First-principles data

crystal	symmetry	functional	result
KNiInF6	P-31c	r2SCAN+U	Vzz(K) -1.21 ×10²¹ V/m²; EFG asymmetry (K) 0.00; absolute value of the nuclear quadrupole coupling constant of potassium 1.76 MHz; highest NQR transition frequency for K 0.882 MHz; Vzz(In) 4.63 ×10²¹ V/m²; EFG asymmetry (In) 0.00
TaSe2S	No. 63	HSE	calculated band gap Eg 0.0 eV
Yb2Te4O11	No. 15	r²SCAN	compression modulus 63 GPa
MnAu6Sn	P4/mmm	r²SCAN	cell volume per atom 18 Å^3/atom
LiSc(BH4)4	Ccc2	r²SCAN	second-order elastic constant C11 21.3 GPa; second-order elastic constant C12 7.1 GPa; second-order elastic constant C13 10.2 GPa; second-order elastic constant C22 15.2 GPa; second-order elastic constant C23 5.7 GPa; second-order elastic constant C33 18.2 GPa
mercury dibromide (HgBr2)	No. 36	r2SCAN+rVV10	splitting of the top two valence bands 0.00 eV
Ba2Au5Si2	P4/mmm	r²SCAN	dNN(Au–Si) 2.43 angstrom; dNN(Ba–Au) 3.35 angstrom
Ba6IrIn2	No. 14	r²SCAN	Vzz(In) -2.98 ×10²¹ V/m²; EFG asymmetry (In) 0.45; absolute value of the nuclear quadrupole coupling constant of indium 55.6 MHz; highest NQR transition frequency for In 9.11 MHz